First-principles data

Task: estimate the DFT (PBEsol) result for Ga₅P₃Sb₂ (R3m, No. 160) (+3% equibiaxial strain in (112̄0), other strain components zero).
Answer: total energy per atom referenced to zero strain 19.96 meV per atom and direction-averaged in-plane stress σip (positive for tension) 4.300 GPa

Q: What does DFT (PBEsol) give for Be₂MgSeS₂ (Cc, No. 9) (+2.4% axial strain in the [001] direction)?
A: The total energy per atom referenced to zero strain is 2.985 meV per atom and the tension-positive uniaxial stress is 2.280 GPa.

Task: estimate the PBEsol+D3 result for B₂NP (Pmn2₁, No. 31) (-1.5% axial strain in the [010] direction).
Answer: total energy per atom referenced to zero strain 3.474 meV per atom and tension-positive uniaxial stress -8.709 GPa

Task: estimate the Tersoff (force field) result for GeSi₂ (P3̄m1, No. 164) (+1% equibiaxial strain in (0001), other strain components zero).
Answer: total energy per atom referenced to zero strain 2.878 meV per atom and direction-averaged in-plane stress σip (positive for tension) 2.167 GPa

Task: estimate the DFT-LDA result for C (carbon) (R3̄m, No. 166) ([11̄00], [0001] shear strain component = +3.6%).
Answer: total energy per atom referenced to zero strain -0.365 meV per atom and τ -0.186 GPa

Task: estimate the PET-MAD-S 1.6 (machine-learned potential) result for ZrMgN₂ (I4₁/amd, No. 141) (-3% isotropic strain within the (001) plane).
Answer: total energy per atom referenced to zero strain 31.14 meV per atom and direction-averaged in-plane stress σip (positive for tension) -15.23 GPa

Task: estimate the DFT (r2SCAN) result for Ti2Pt2GeSi (P-4m2) (+1.2% biaxial strain in the (001) plane).
Answer: total energy per atom referenced to zero strain 3.153 meV per atom and direction-averaged in-plane stress σip (positive for tension) 2.522 GPa

Task: estimate the GFN1-xTB (tight binding) result for Al₃PAs₂ (P3m1, No. 156) (+2.4% isotropic strain within the (0001) plane).
Answer: total energy per atom referenced to zero strain 10.18 meV per atom and direction-averaged in-plane stress σip (positive for tension) 3.016 GPa

Task: estimate the PET-OMat-S (machine-learned potential) result for GaZn₂Sc₃ (P3̄m1, No. 164) (+1.6% equibiaxial strain in (0001), other strain components zero).
Answer: total energy per atom referenced to zero strain 5.745 meV per atom and direction-averaged in-plane stress σip (positive for tension) 2.934 GPa

Task: estimate the r2SCAN+D3(BJ) result for Bi₃SbS₃Te₃ (Pm, No. 6) (-2.4% axial strain in the [010] direction).
Answer: total energy per atom referenced to zero strain 3.879 meV per atom and tension-positive uniaxial stress -1.730 GPa

Q: What does DFT (PBEsol) give for CaBaF₂ (R3̄m, No. 166) (under uniaxial strain of +1.6% in the [112̄0] direction, other dimensions fixed)?
A: The total energy per atom referenced to zero strain is 1.319 meV per atom and the tension-positive uniaxial stress is 1.011 GPa.

Task: estimate the DFT-LDA result for dolomite MgCaC₂O₆ (R3̄, No. 148) (under uniaxial strain of +1.5% in the [0001] direction, other dimensions fixed).
Answer: total energy per atom referenced to zero strain 0.850 meV per atom and tension-positive uniaxial stress 1.749 GPa